{"compound": "Ir3Nb", "space_group": "P63/mmc, #194", "system": "(0001) surface plane, t_film = 8.9 Å", "method": "TM", "D(E) averaged from about 0.2 eV below to about 0.2 eV above EF [states/eV per atom]": 0.756}
{"compound": "ordered InP0.5Sb0.5", "space_group": "Pm, #6", "system": "neutral P vacancy (V_P) (site 2 of 3), calculated in a cell of 24 atoms", "method": "HSE", "theoretical energy separation between the highest filled and lowest empty states [eV]": 0.000}
{"compound": "Bi2CsF7", "space_group": "Cmmm, #65", "method": "GGA-PBEsol", "remark": "without LO-TO splitting", "ω_max(Γ) [cm⁻¹]": 443}
{"compound": "Co3Fe2Pt5", "space_group": "P4/mmm, #123", "system": "(110) surface plane, t_film = 7.6 Å", "method": "r²SCAN", "D(E) averaged from about 0.2 eV below to about 0.2 eV above EF [states/eV per atom]": 0.768, "near-EF spin polarization [%]": -56.45, "maximum local spin moment [μB]": 3.425}
{"compound": "CrMnCoSi", "space_group": "F-43m", "system": "(110) surface, 4.0 Å film", "method": "GGA-PBEsol", "remark": "doubtful", "work function [eV]": 4.7}
{"compound": "tavorite FFeLiO4S", "system": "Nb atom occupying a S lattice site (Nb_S), substituted fraction x = 1/4", "method": "HSE", "theoretical energy separation between the highest filled and lowest empty states [eV]": 0.160, "net μ_spin per cell [μB]": 1, "maximum local spin moment [μB]": 4.118}
{"compound": "Cu2GeMgSe4", "space_group": "I-42m, #121", "system": "(100) surface plane, t_film = 5.7 Å", "method": "HSE", "mean NN distance [Å]": 2.371, "height difference between the highest and lowest nuclei in the film [Å]": 5.433, "minimum distance between any two atoms [Å]": 2.350}
{"compound": "Fe2Pt4Pd3", "space_group": "C2/m", "system": "(100) surface, 8.2 Å film", "method": "EAM (force field)", "γ_surf [J/m^2]": 2.4}
{"compound": "AgPd4", "space_group": "R-3m, #166", "system": "(10-11) surface plane, t_film = 7.1 Å", "method": "r²SCAN", "theoretical Eg [eV]": 0.0}
{"compound": "Nb3NiS6", "space_group": "P6322, #182", "system": "Mn atom occupying a Ni lattice site (Mn_Ni), substituted fraction x = 1/4", "method": "HSE", "net μ_spin per cell [μB]": 10.43, "maximum local spin moment [μB]": 4.421}
{"compound": "Ca2GaGeIr2", "space_group": "P4mm, #99", "method": "GGA-PBEsol", "B0 [GPa]": 75}
{"compound": "CaRuAsF", "space_group": "P4/nmm", "system": "(100) surface, 12.1 Å film", "method": "PET-MAD-S 1.6 (machine-learned potential)", "γ_surf [J/m^2]": 1.3}